harmonic transition-state theory on optB88-vdW//rev-vdW-DF2 predicts that the reaction Al(N(CH3)2)2(Cp)* → Al(N(CH3)2)2* + (Cp)* on Al-terminated Al3Ti(110) (remark: the same calculation in rev-vdW-DF2 missed its lab check on barriers; the barrier may be too low, as DFT didn't follow the whole path) has a log10 k_fwd (s⁻¹) at 200 °C of 8.0, a log10 k_fwd (s⁻¹) at 300 °C of 8.9, a log10 k_fwd (s⁻¹) at 400 °C of 9.5, a log10 kb (s⁻¹ per site, unit coverages) at 300 °C of 5.4 and a base-10 logarithm of the reactive sticking coefficient at 300 °C of 0.0. harmonic transition-state theory on optB88-vdW//rev-vdW-DF2 predicts that the reaction NHNH* → NHN* + H* on Mo(321) (remark: the same calculation in rev-vdW-DF2 missed its lab check on barriers) has a log10 k_fwd (s⁻¹) at 200 °C of 3.2, a log10 k_fwd (s⁻¹) at 300 °C of 5.0, a log10 k_fwd (s⁻¹) at 400 °C of 6.2, a log10 kb (s⁻¹ per site, unit coverages) at 300 °C of -0.5 and a base-10 logarithm of the reactive sticking coefficient at 300 °C of 0.0. harmonic transition-state theory on optB88-vdW//rev-vdW-DF2 predicts that the reaction Al(CH3CH(CH2)CH3)2Cl* → Al(CH3CH(CH2)CH3)Cl* + CH3CH(CH2)CH3* on Al-terminated θ-CuAl2(001) (remark: the same calculation in rev-vdW-DF2 missed its lab check on barriers) has a log10 k_fwd (s⁻¹) at 200 °C of 6.1, a log10 k_fwd (s⁻¹) at 300 °C of 7.2, a log10 k_fwd (s⁻¹) at 400 °C of 8.0, a log10 kb (s⁻¹ per site, unit coverages) at 300 °C of 5.8 and a base-10 logarithm of the reactive sticking coefficient at 300 °C of 0.0. harmonic transition-state theory on RPBE//rev-vdW-DF2 predicts that the surface reaction SiBrCl(a) → SiBr(a) + Cl(a) on the Si termination of hexagonal MoSi2(10-11) has a log10 k_fwd (s⁻¹) at 200 °C of 9.4, a log10 k_fwd (s⁻¹) at 300 °C of 9.9, a log10 k_fwd (s⁻¹) at 400 °C of 10.2 and a log10 kb (s⁻¹ per site, unit coverages) at 300 °C of 6.6. harmonic transition-state theory on optB88-vdW//rev-vdW-DF2 predicts that the reaction AlH2(N(CH3)3)* → AlH2* + N(CH3)3* on W(110) (remark: the same calculation in rev-vdW-DF2 missed its lab check on barriers) has a log10 k_fwd (s⁻¹) at 200 °C of 2.6, a log10 k_fwd (s⁻¹) at 300 °C of 4.5, a log10 k_fwd (s⁻¹) at 400 °C of 5.9 and a log10 kb (s⁻¹ per site, unit coverages) at 300 °C of 7.5. harmonic transition-state theory on r2SCAN+rVV10//rev-vdW-DF2 predicts that the elementary step CH3CH* → CH3* + CH* over the Si termination of C49-TiSi2(021) indexed with a < c < b (remark: the same calculation in rev-vdW-DF2 missed its lab check on barriers) has a log10 k_fwd (s⁻¹) at 200 °C of -5.5, a log10 k_fwd (s⁻¹) at 300 °C of -2.2, a log10 k_fwd (s⁻¹) at 400 °C of 0.2 and a log10 kb (s⁻¹ per site, unit coverages) at 300 °C of -12.2. harmonic transition-state theory on RPBE//rev-vdW-DF2 gives W(CO)* dissociation to W* + CO* over the Si-terminated tetragonal WSi2(112) slab a log10 k_fwd (s⁻¹) at 200 °C of -3.7, a log10 k_fwd (s⁻¹) at 300 °C of -1.0, a log10 k_fwd (s⁻¹) at 400 °C of 0.9 and a log10 kb (s⁻¹ per site, unit coverages) at 300 °C of 12.5. harmonic transition-state theory on rev-vdW-DF2 predicts that the splitting of surface-bound C6H6 into surface-bound cyclo[CCHCHCHCHCH] and one H adatom on the (111) face of nickel (remark: this method missed its lab check on barriers) has a log10 k_fwd (s⁻¹) at 200 °C of 1.9, a log10 k_fwd (s⁻¹) at 300 °C of 4.0, a log10 k_fwd (s⁻¹) at 400 °C of 5.5, a log10 kb (s⁻¹ per site, unit coverages) at 300 °C of 9.3 and a base-10 logarithm of the reactive sticking coefficient at 300 °C of 0.0. harmonic transition-state theory on optB88-vdW//rev-vdW-DF2 gives CH2CO* + O* -> CHCO* + OH* on Ru (10-11) (remark: the same calculation in rev-vdW-DF2 missed its lab check on barriers) a log10 of the forward rate constant in site⁻¹ s⁻¹ at 200 °C and unit coverages of -0.9, a log10 of the forward rate constant in site⁻¹ s⁻¹ at 300 °C and unit coverages of 1.6, a log10 of the forward rate constant in site⁻¹ s⁻¹ at 400 °C and unit coverages of 3.4 and a log10 kb (s⁻¹ per site, unit coverages) at 300 °C of 4.7. harmonic transition-state theory on rev-vdW-DF2 predicts that the reaction IrCp(CO)2* → IrCp(CO)* + CO* on Ir(211) (remark: this method missed its lab check on barriers; a pose with a barely broken bond is lower; it probably has a faster way to split) has a log10 k_fwd (s⁻¹) at 200 °C of 12.4, a log10 k_fwd (s⁻¹) at 300 °C of 12.6 and a log10 k_fwd (s⁻¹) at 400 °C of 12.6. harmonic transition-state theory on rev-vdW-DF2 predicts that the reaction cyclo[CCCHCHCH]* → CHCHCHCC* on Ni-terminated δ-Ni2Si(100) (axes b < a < c) (remark: this method missed its lab check on barriers) has a log10 k_fwd (s⁻¹) at 200 °C of -0.2, a log10 k_fwd (s⁻¹) at 300 °C of 2.1, a log10 k_fwd (s⁻¹) at 400 °C of 3.8 and a log10 of the reverse rate constant in s⁻¹ at 300 °C of 8.7. harmonic transition-state theory on r2SCAN+rVV10//rev-vdW-DF2 gives the surface reaction CH2CCH_ads → CHCCH_ads + H_ads on NiSi(111), Ni/Si termination (remark: the same calculation in rev-vdW-DF2 missed its lab check on barriers) a log10 k_fwd (s⁻¹) at 200 °C of 1.5, a log10 k_fwd (s⁻¹) at 300 °C of 3.5, a log10 k_fwd (s⁻¹) at 400 °C of 4.9 and a log10 kb (s⁻¹ per site, unit coverages) at 300 °C of 0.8.